First-principles data

Zn3Se2Te (space group #156), neutral Se antisite on the Te site (SeTe), periodic cell with 24 atoms by PBEsol+D3(BJ) => calculated maximum gap around the Fermi energy 0.754 eV, calculated occupied-unoccupied gap 0.754 eV
La3Mn2Sb3O14 (space group #166), Fe substituting for Mn (FeMn) (8-fold site), on 1 of 4 sublattice sites by HSE06 (remark: doubtful: it includes the strain energy of another functional's geometry) => substitutional energy 1.6 eV
ScIrBi (space group #216), (110)-oriented surface, 9.0-Å-thick slab by PBEsol => surface energy 1.2 J/m^2
CuAu-type NbIr, Mn substituting for Ir (MnIr), on 1 of 16 sublattice sites by SevenNet-0 (machine-learned potential) => substitutional energy 1.6 eV
Co2NiCu (space group #119), (100)-oriented surface, 5.3-Å-thick slab by r2SCAN => magnetic moment 1.1 μ_B/atom
CdInPS (space group #160), (11-20)-oriented surface, 8.3-Å-thick slab by AM05 => VBM depth below vacuum 5.6 eV
ε-TiO, Zn substituting for Ti (ZnTi) (6-fold site), on 1 of 18 sublattice sites by HSE06 => density of states N(E) averaged over approximately E_F ± 0.4 eV 0.137 states/eV per atom
Ta4Mn (space group #87), (110)-oriented surface, 10.2-Å-thick slab by r2SCAN+rVV10 => density of states N(E) averaged over approximately E_F ± 0.2 eV 0.808 states/eV per atom
Na (space group Im-3m), (111) surface, 9.6 Å film by r2SCAN (remark: doubtful: the k-mesh, or the interpolation on it, may be too coarse) => WF 2.5 eV [lab value: Na (bcc, Im-3m): work function = 2.75 eV]
La3Bi2Te (space group #164) by r2SCAN+rVV10 => average volume per atom 35 Å³/atom
InGa2AlP4 (space group P3m1), (11-20) surface, 3.9 Å film by HISS => calculated E_g 3.0 eV
Y3Sc4N7 (space group #166) by SCAN0 => calculated maximum gap around the Fermi energy 1.805 eV, calculated occupied-unoccupied gap 1.805 eV
CdSnO3 (space group R3c), (11-20) surface, 8.3 Å film by r2SCAN => conduction band minimum below the vacuum level 5.5 eV
Mg2TiAu3 (space group #123), (110)-oriented surface, 4.5-Å-thick slab by vdW-DF-C09 (remark: doubtful: it includes the strain energy of another functional's geometry) => surface energy 1.6 J/m^2
Ag4Sn (space group I4/m), (110) surface, 13.8 Å film by HSE06 => density of states N(E) averaged over approximately E_F ± 0.2 eV 0.262 states/eV per atom
Au2Ag7PdSn2 (space group #8) by PBEsol => average distance from Ag to its 12 nearest neighbors 2.915 Å, average distance from Pd to its 12 nearest neighbors 2.924 Å